First-principles data

Compound	Symmetry	System	Theory	Work function [eV]
Y3CuO	Cmcm	(041) surface	r2SCAN meta-GGA	3.21
Au4Mn (231) surface	I4/m	-	r2SCAN meta-GGA	4.83
InTh2 (211) surface	I4/mcm	-	r2SCAN meta-GGA	3.56
PdZr3C (130) surface	Cmcm	-	r2SCAN meta-GGA	3.72
Ti2MoIr	Fm-3m	(110) surface	r2SCAN meta-GGA	4.42
RhPt3Bi8	P2/m	(100) surface	r2SCAN+rVV10	4.45
BiSnSm (021) surface	Cmcm	-	r2SCAN+rVV10	4.43
AlV (101) surface	P4/mmm	-	r2SCAN meta-GGA	4.59
Pd3Pr2Ge5 (101) surface	Ibam	-	r2SCAN meta-GGA	4.01
GeMoO4 (20-1) surface	C2/m	-	r2SCAN meta-GGA	5.18
In2BiO5 (11-2) surface	C2/c	-	r2SCAN meta-GGA	5.76
Y3Cu2Ga	Cmcm	(113) surface	r2SCAN meta-GGA	3.38
Ti2CaO4 (110) surface	Cmcm	-	r2SCAN+rVV10	2.14
CdNa8 (110) surface	I4/mmm	-	r2SCAN+rVV10	2.79
Ga3FeMn2 (001) surface	Cmce	-	r2SCAN meta-GGA	4.59
Li3Sr3Ni4N4	Immm	(101) surface	r2SCAN meta-GGA	2.62
Sn3Hf5 (11-20) surface	P63/mcm	-	r2SCAN+rVV10	4.65
Sr2F5 (010) surface	Ibam	-	r2SCAN meta-GGA	8.33
ScTi3N4	Cmmm	(201) surface	r2SCAN meta-GGA	2.50
Hf2S	P63/mmc	(10-10) surface	r2SCAN meta-GGA	4.16
In4YLi3 (01-18) surface	R-3m	-	r2SCAN+rVV10	3.65
Sc2Si	Pnma	(210) surface	r2SCAN+rVV10	3.77
Ga2Co3Mn3 (11-20) surface	R3m	-	r2SCAN meta-GGA	4.63
Ga2FeMn (221) surface	P4/mmm	-	r2SCAN+rVV10	4.39